{"compound": "B2 Ga1 O6 Sc1", "space_group": "No. 148", "system": "(10-14) facet", "method": "band alignment (HSE06, as a correction to r2SCAN)", "ΔEc vs cubic SiC (HSE06) [eV]": 2.11, "valence-band discontinuity ΔEv seen by holes from cubic SiC (HSE06 hybrid functional) [eV]": 2.17, "HSE06 limiting barrier height for carriers from cubic SiC at the most stable facet [eV]": 2.11}
{"compound": "barium metavanadate (BaV2O6)", "space_group": "No. 21", "system": "(010) facet, atoms: as cut, against: SiC", "method": "band alignment (HSE06, as a correction to r2SCAN)", "ΔEc vs cubic SiC (HSE06) [eV]": 3.09, "valence-band discontinuity ΔEv seen by holes from cubic SiC (HSE06 hybrid functional) [eV]": -0.81, "lower of the electron and hole barrier heights from cubic SiC calculated with HSE06 [eV]": -0.81}
{"compound": "lutetium molybdenum oxide (Lu2MoO6)", "space_group": "No. 15", "system": "(42-1) facet, atoms: as cut, against: SiC", "method": "band alignment (HSE06, as a correction to r2SCAN)", "ΔEc vs cubic SiC (HSE06) [eV]": 0.58, "valence-band discontinuity ΔEv seen by holes from cubic SiC (HSE06 hybrid functional) [eV]": 0.64, "lower of the electron and hole barrier heights from cubic SiC calculated with HSE06 [eV]": 0.58}
{"compound": "Ba2 O6 Te1 Zn1", "space_group": "No. 225", "system": "(111) facet", "method": "band alignment (HSE06, as a correction to r2SCAN)", "ΔEc vs cubic SiC (HSE06) [eV]": 1.35, "valence-band discontinuity ΔEv seen by holes from cubic SiC (HSE06 hybrid functional) [eV]": -0.82, "HSE06 limiting barrier height for carriers from cubic SiC at the most stable facet [eV]": -0.82}
{"compound": "calcite-type InBO3", "space_group": "R-3c", "system": "(10-14) surface", "method": "band alignment (HSE06, as a correction to r2SCAN)", "ΔEc vs cubic SiC (HSE06) [eV]": 0.59, "valence-band discontinuity ΔEv seen by holes from cubic SiC (HSE06 hybrid functional) [eV]": 1.89, "HSE06 limiting barrier height for carriers from cubic SiC at the most stable facet [eV]": 0.59}